Computed values

* AlCa$_{2}$LiGe$_{2}$ (Pmc2$_{1}$, No. 26): r2SCAN meta-GGA total magnetic moment per atom 0.00 μB/atom
* CuIrSc$_{2}$ (Fm$\bar{3}$m, No. 225): DFT (PBE) total magnetic moment per atom 0.00 μB/atom
* YF3 (P63/mmc): r²SCAN+rVV10 total magnetic moment per atom 0.00 μB/atom
* Co$_{3}$CdS$_{4}$ (P$\bar{4}$3m, No. 215): r2SCAN meta-GGA total magnetic moment per atom 0.00 μB/atom
* CrWF6 (R-3): r2SCAN meta-GGA total magnetic moment per atom 0.75 μB/atom
* RhNaGeO$_{4}$ (Pmmn, No. 59): r2SCAN meta-GGA total magnetic moment per atom 0.00 μB/atom
* Ni$_{2}$CaSi$_{4}$ (I4/mmm, No. 139): r2SCAN meta-GGA total magnetic moment per atom 0.00 μB/atom
* Cu4TiSe4 (R3m): DFT (PBE) total magnetic moment per atom 0.00 μB/atom
* CrFe$_{2}$NaS$_{4}$ (P3m1, No. 156): r2SCAN meta-GGA total magnetic moment per atom 0.00 μB/atom
* In$_{5}$Ag$_{15}$Gd$_{4}$ (Cm, No. 8): r2SCAN meta-GGA (remark: the magnetic order is undecided) total magnetic moment per atom 1.22 μB/atom
* CuPtDyGe$_{2}$ (I$\bar{4}$m2, No. 119): DFT (PBE) (remark: 4f moments left out) total magnetic moment per atom 0.00 μB/atom
* LiAlO2 (Pna21): r2SCAN meta-GGA total magnetic moment per atom 0.00 μB/atom
* Li3Lu (P63/mmc): r2SCAN meta-GGA total magnetic moment per atom 0.00 μB/atom
* ferrous hydroxide (P$\bar{3}$m1, No. 164): DFT (PBE) total magnetic moment per atom 0.00 μB/atom
* MnLi$_{3}$F$_{5}$ (Cc, No. 9): DFT (PBE) total magnetic moment per atom 0.00 μB/atom
* Al$_{9}$Sc$_{5}$Si$_{4}$ (C2/m, No. 12): DFT (PBE) total magnetic moment per atom 0.00 μB/atom
* Ni$_{2}$K$_{5}$F$_{12}$ (P4/m, No. 83): r²SCAN+U (remark: the magnetic order is undecided) total magnetic moment per atom 0.00 μB/atom
* BaPdS6 (P42/m): r²SCAN+rVV10 total magnetic moment per atom 0.00 μB/atom
* PdYAs (P$\bar{6}$2m, No. 189): DFT (PBE) total magnetic moment per atom 0.00 μB/atom
* BeP$_{2}$O$_{5}$F$_{2}$ (I2$_{1}$3, No. 199): r2SCAN meta-GGA total magnetic moment per atom 0.00 μB/atom
* Co$_{17}$Y$_{2}$C (C2/m, No. 12): r2SCAN meta-GGA total magnetic moment per atom 1.43 μB/atom
* Be$_{3}$ZnSe$_{4}$ (Pmn2$_{1}$, No. 31): r²SCAN+rVV10 total magnetic moment per atom 0.00 μB/atom
* CuSrBSe$_{3}$ (Cmcm, No. 63): HSE06 hybrid DFT total magnetic moment per atom 0.00 μB/atom
* Mn$_{7}$Ni$_{4}$ZnF$_{24}$ (P312, No. 149): r²SCAN+U total magnetic moment per atom 0.75 μB/atom